Simulation summary

Within r2SCAN, the (110) surface of AuAg5 (space group P4/mmm) (8.2 Å film) is found to have a surface energy of 1.0 J/m^2.

the ordered Cd0.4Zn0.6Se (100) surface (space group I-4m2, tetragonal) (8.2 Å thick film) was studied in HSE06, where its surface energy equals 0.3 J/m^2.

the Y3GeTe2 (11-20) surface (space group P-3m1, trigonal) (8.5 Å thick film) was studied in PBEsol, where its surface energy equals 1.1 J/m^2.

the SnC (11-20) surface (space group R-3m, rhombohedral) (7.1 Å thick film) was studied in r2SCAN, where its surface energy equals 0.5 J/m^2.

the SnLi2F6 (001) surface (space group P4_2/mnm, tetragonal) (13.8 Å thick film) was studied in PBEsol, where its surface energy equals 0.2 J/m^2.

the CoTa4Si (100) surface (space group I422, tetragonal) (12.2 Å thick film) was studied in LDA (remark: doubtful: it includes the strain energy of another functional's geometry), where its surface energy equals 3.4 J/m^2.

Within MS0, the Pb2Lu (100) surface (space group I4/mmm, tetragonal) (11.5 Å thick film) (remark: doubtful: it includes the strain energy of another functional's geometry) is found to have a surface energy of 0.8 J/m^2.

the GaCoRuGe (110) surface (space group F-43m, cubic) (8.3 Å thick film) was studied in PBEsol, where its surface energy equals 1.4 J/m^2.

Within PBEsol, the (10-10) surface of Hf6CuTe2 (space group P-62m) (6.5 Å film) is found to have a surface energy of 1.4 J/m^2.

the Cu5NiPt2 (11-20) surface (space group R3m, rhombohedral) (6.6 Å thick film) was studied in EAM (force field), where its surface energy equals 2.2 J/m^2.

Within MACE-MPA-0 (machine-learned potential), the InMgCa (001) surface (space group Pnma, orthorhombic) (4.4 Å thick film) is found to have a surface energy of 0.7 J/m^2.

Within PET-MAD-S 1.6 (machine-learned potential), the Zn5CuAg4 (110) surface (space group P4/mmm, tetragonal) (4.2 Å thick film) is found to have a surface energy of 1.0 J/m^2.

the InCuS2 (010) surface (space group Pna2_1, orthorhombic) (3.9 Å thick film) was studied in r2SCAN+D3(BJ), where its surface energy equals 0.6 J/m^2.

The (11-20) surface of Y2Ga2Se (space group R-3m) (8.2 Å film) was studied in HSE06 (remark: doubtful: it includes the strain energy of another functional's geometry), where its surface energy equals 1.2 J/m^2.

the ordered Mg0.5Zn0.5S (11-20) surface (space group P3m1, trigonal) (9.7 Å thick film) was studied in PBEsol, where its surface energy equals 0.5 J/m^2.

Within vdW-DF-C09, the (001) surface of Ca8PN4 (space group F-43m) (10.5 Å film) (remark: doubtful: it includes the strain energy of another functional's geometry) is found to have a surface energy of 0.7 J/m^2.

the Co3Ti (0001) surface (space group P6_3/mmc, hexagonal) (18.5 Å thick film) was studied in PET-OMat-S (machine-learned potential), where its surface energy equals 2.2 J/m^2.

The (10-10) surface of Co3Ni3Cu (space group P63/m) (11.3 Å film) was studied in r2SCAN+rVV10 (remark: doubtful: it includes the strain energy of another functional's geometry), where its surface energy equals 2.8 J/m^2.

the Al3Zn4 (0001) surface (space group P6_3/m, hexagonal) (11.5 Å thick film) was studied in SevenNet-l3i5 (machine-learned potential), where its surface energy equals 0.5 J/m^2.

The (010) surface of Hf2Ti3Ge4 (space group P21/c) (13.7 Å film) was studied in r2SCAN+SOC (remark: doubtful: it includes the strain energy of another functional's geometry), where its surface energy equals 2.2 J/m^2.

the SnBa4F10 (101) surface (space group I4/m, tetragonal) (10.3 Å thick film) was studied in PBEsol, where its surface energy equals 0.5 J/m^2.

the NbScO4 (110) surface (space group C2/m, monoclinic) (7.4 Å thick film) was studied in HISS+SOC (remark: doubtful: it includes the strain energy of another functional's geometry), where its surface energy equals 0.8 J/m^2.

the CoFe2Mn3 (010) surface (space group Cmm2, orthorhombic) (7.9 Å thick film) was studied in r2SCAN, where its surface energy equals 1.7 J/m^2.

Within BEEF-vdW, the Be4B (100) surface (space group P4/nmm, tetragonal) (8.3 Å thick film) is found to have a surface energy of 2.2 J/m^2.

Within SevenNet-l3i5 (machine-learned potential), the (010) surface of CaAg3Ga3 (space group P21/m) (8.7 Å film) (remark: doubtful: the cells may differ in a second way, such as a distortion that only some of them made, so their differences needn't come from the stated change) is found to have a surface energy of 0.6 J/m^2.

Within HSE06, the (110) surface of VPt4 (space group I4/m) (8.7 Å film) (remark: doubtful: it includes the strain energy of another functional's geometry) is found to have a surface energy of 2.3 J/m^2.

Within MACE-MPA-0 (machine-learned potential), the ZrHfCS (11-20) surface (space group R3m, rhombohedral) (5.0 Å thick film) is found to have a surface energy of 2.0 J/m^2.

Measurements on ZrO2 (monoclinic, P21/c) find a mean surface energy of 1.9 J/m² (surface enthalpy, derived from calorimetric data). Within HSE06, the (110) surface of monoclinic ZrO2 (space group P21/c) (3.6 Å film) is found to have a surface energy of 1.1 J/m^2.

Within PET-OMat-S (machine-learned potential), the Al8Cr (001) surface (space group I4/mmm, tetragonal) (5.9 Å thick film) is found to have a surface energy of 1.1 J/m^2.

The (010) surface of Mn2TiS4 (space group C2/m) (6.6 Å film) was studied in HSE06 (remark: doubtful: it includes the strain energy of another functional's geometry), where its surface energy equals 0.1 J/m^2.

The (101) surface of Hf5MnSb2 (space group I4/mcm) (4.9 Å film) was studied in PBEsol, where its surface energy equals 1.6 J/m^2.

Within HSE06, the SnAu2BaSb (100) surface (space group I-4m2, tetragonal) (9.4 Å thick film) (remark: doubtful: it includes the strain energy of another functional's geometry) is found to have a surface energy of 0.6 J/m^2.